Calculated properties

Calculations on rutile TiO₂ with 2 Ti replaced by B and 1 oxygen vacancy in a supercell of 8 formula units (most stable configuration found, fully relaxed cell, P1 symmetry) with r²SCAN+rVV10 (remark: not checked against measurements; the rutile cell is probably only metastable) yield an effective co-ordination number of boron of 3, a maximum B displacement from the ideal position of 1.09 Å and a maximum O displacement from the ideal position of 0.39 Å. Calculations on monoclinic Hf₀.₅Zr₀.₅O₂, space group P21/c, doped with boron (6.25% of cation sites) and containing 1.56% compensating oxygen vacancies (fully relaxed, single Hf₁₅Zr₁₅B₂O₆₃ SQS) with r²SCAN+rVV10 yield an ECN(B) of 3.0, an average first-shell bond length of B of 1.385 Å, an ECN(Hf) of 6.6, an average first-shell bond length of Hf of 2.121 Å, an ECN(Zr) of 6.6 and an average first-shell bond length of Zr of 2.134 Å. Calculations on the tetragonal (P42/nmc) phase of Hf₀.₅Zr₀.₅O₂ doped with B on 12.5% of cation sites, with 3.12% of the O sites vacant for charge compensation (fully relaxed, single Hf₁₄Zr₁₄B₄O₆₂ SQS) with r²SCAN+rVV10 (remark: the tetragonal cell is distorted, and is tetragonal only on average) yield an ECN(B) of 3.4, an average first-shell bond length of B of 1.466 Å, an ECN(Hf) of 6.0, an average first-shell bond length of Hf of 2.106 Å, an ECN(Zr) of 6.1 and an average first-shell bond length of Zr of 2.114 Å.